the hafnium tin selenide HfSn<sub>2</sub>Se<sub>6</sub> (space group C2/m, monoclinic) was studied in r2SCAN (remark: doubtful), where its m<sub>h</sub>* (harmonic average over directions) equals 0.561 mₑ.
Within WC, the calcium potassium iodide CaK<sub>2</sub>I<sub>4</sub> (space group C2/m, monoclinic) (cell parameters taken from CaTl<sub>2</sub>I<sub>4</sub>) is found to have a m<sub>h</sub>* (harmonic average over directions) of 1.239 mₑ.
Mg<sub>2</sub>PbGeO<sub>4</sub> (space group Cm, monoclinic) was studied in PBEsol (remark: doubtful), where its m<sub>h</sub>* (harmonic average over directions) equals 1.279 mₑ.
Si<sub>2</sub>HCl<sub>5</sub> (space group P2<sub>1</sub>/c, monoclinic) (+3.6% [001] uniaxial strain, lateral dimensions fixed) was studied in r2SCAN+D3(BJ), where its m<sub>h</sub>* (harmonic average over directions) equals 2.979 mₑ.
Within rMGGAC, ordered RhSbSe<sub>0.25</sub>S<sub>0.75</sub> (space group R3, rhombohedral) is found to have a m<sub>h</sub>* (harmonic average over directions) of 0.408 mₑ.
ZnGa<sub>2</sub>GeO<sub>6</sub> (space group R3, rhombohedral) was studied in LDA, where its m<sub>h</sub>* (harmonic average over directions) equals 1.918 mₑ.
Within r2SCAN, Ba<sub>2</sub>AgSbO<sub>6</sub> (space group I4/m, tetragonal) (-2.4% [001] uniaxial strain) (remark: doubtful: two programs disagree under PBEsol) is found to have a m<sub>h</sub>* (harmonic average over directions) of 1.081 mₑ.
C14H24Pb2 (space group C2/m) was studied in HSE06+D3 (remark: doubtful), where its m<sub>h</sub>* (harmonic average over directions) equals 3.248 mₑ.
Ga<sub>3</sub>BP<sub>4</sub> (space group I-42m, tetragonal) was studied in PBEsol+D3(BJ), where its m<sub>h</sub>* (harmonic average over directions) equals 0.254 mₑ.
Within r2SCAN+rVV10, ordered W<sub>0.25</sub>Mo<sub>0.75</sub>S<sub>0.5</sub>Te<sub>1.5</sub> (space group Imm2, orthorhombic) (biaxially strained by +1.5% in the (010) plane) is found to have a m<sub>h</sub>* (harmonic average over directions) of 1.165 mₑ and a mean in-plane stress σ<sub>∥</sub> (positive = tensile) of 2.528 GPa.
the yttrium scandium gallium nitride YSc<sub>4</sub>GaN<sub>6</sub> (space group P2/m, monoclinic) (+1.5% [100] uniaxial strain) was studied in r2SCAN, where its m<sub>h</sub>* (harmonic average over directions) equals 0.395 mₑ, its strain energy per atom equals 2.411 meV/atom and its axial stress under uniaxial loading (tensile positive) equals 4.673 GPa.
Within r2SCAN, reidite (ZrSiO<sub>4</sub>) (space group I4<sub>1</sub>/a, tetragonal) (biaxially strained by +1.5% in the (110) plane, cell otherwise fixed) is found to have a m<sub>h</sub>* (harmonic average over directions) of 1.681 mₑ, a strain energy per atom of 6.902 meV/atom and a mean in-plane stress σ<sub>∥</sub> (positive = tensile) of 7.767 GPa.
Cs<sub>3</sub>NbSe<sub>2</sub>Te<sub>2</sub> (space group Fmm2, orthorhombic) was studied in TM, where its m<sub>h</sub>* (harmonic average over directions) equals 1.339 mₑ.
Within EV93, Cd<sub>3</sub>STe<sub>2</sub> (space group Imm2, orthorhombic) (cell parameters taken from Hg<sub>3</sub>STe<sub>2</sub>) is found to have a m<sub>h</sub>* (harmonic average over directions) of 0.282 mₑ.
Within PBEsol, the sodium silver thallium fluoride Na<sub>2</sub>AgTlF<sub>6</sub> (space group R3, rhombohedral) (biaxially strained by -2% in the (11-20) plane) (remark: doubtful) is found to have a m<sub>h</sub>* (harmonic average over directions) of 7.603 mₑ.
Within EV93, CaIn<sub>2</sub>SiO<sub>6</sub> (space group Cc, monoclinic) (biaxially strained by -1.2% in the (001) plane) (remark: doubtful) is found to have a m<sub>h</sub>* (harmonic average over directions) of 2.663 mₑ.